Calculations on NbVCo2Sn2 in P63/mmc with r2SCAN yield a magnetic moment of 0.00 μ_B/atom.